Calculated properties

crystal	case	theory	greatest force pulling the H back [eV/Å]	rise of the H at the greatest force [Å]	angle of its flight from the normal (as the H comes clear) [degrees]	kinetic energy of its lateral motion (as the H comes clear) [eV]	kinetic energy of the slab (as the H comes clear) [eV]	largest displacement in the slab (as the H comes clear) [Å]
HBr/Si(100) at a coverage of 1.7 HBr per nm² (starting from the clean p(2×2) buckled-dimer surface)	recoil ejection of H from the surface, H atom 0.64 Å below the topmost atom, with 1 H-Si bond to the surface, 3.7 eV recoil along the outward surface normal, 1.18 nm² cell, 0 K, single trajectory	r2SCAN molecular dynamics	2.96	0.53	27	0.05	0.03	0.07